With DFT-PBEsol, we obtain for trigonal RbFeGaF6 (P312, no. 149) (+3.6% shear deformation between [0001] and [1-100]) a total magnetic moment per atom of 0.44 μB per atom.
Calculations on trigonal TaMoFe4 (P-3m1, no. 164) (+2.4% (0001) biaxial strain) with TM yield a total magnetic moment per atom of 0.84 μB per atom.
With vdW-DF-cx, we obtain for monoclinic VPtS2Te2 (P2/m, no. 10) a total magnetic moment per atom of 0.25 μB per atom.
Calculations on orthorhombic MgIrRuFeC (Pmmm, no. 47) with DFT-HSE06 (remark: not the ground state) yield a total magnetic moment per atom of 0.71 μB per atom.
Calculations on tetragonal ErTiSi (P4/nmm, no. 129) (+1.6% (110) biaxial strain) with DFT-r2SCAN (remark: doubtful: the cells may be in different spin or electronic states, so their differences needn't come from the stated change) yield a total magnetic moment per atom of 1.37 μB per atom.
Calculations on rhombohedral Co2AgCu3Al2 (R3m, no. 160) with DFT (LDA) yield a total magnetic moment per atom of 0.06 μB per atom.
With r2SCAN+SOC, we obtain for FePdP (P4/nmm) a total magnetic moment per atom of 0.31 μB per atom.
With DFT-r2SCAN, we obtain for tetragonal WFe2Ni (P4/mmm, no. 123) ((001) biaxial strain, ε∥ = +1.6%, ε⊥ = 0) a total magnetic moment per atom of 0.52 μB per atom.
Calculations on orthorhombic Fe3Pt (Immm, no. 71) with mBEEF yield a total magnetic moment per atom of 2.25 μB per atom. When Fe3Pt (Cu3Au type, Pm-3m) is measured, the saturation moment per atom is 2.24 μB (0 K, ordered state).
With TASK, we obtain for hexagonal NbMnGaC (P-6m2, no. 187) a total magnetic moment per atom of 0.70 μB per atom.
With DFT-PBEsol, we obtain for monoclinic MnAg2 (C2/m, no. 12) ((010) biaxial strain, ε∥ = +1.5%, ε⊥ = 0) a total magnetic moment per atom of 0.00 μB per atom.
With DFT-PBEsol, we obtain for orthorhombic Zr3Co3Zn2Hg (Amm2, no. 38) (Pm atomic arrangement with 50% mixed pairs) a total magnetic moment per atom of 0.04 μB per atom.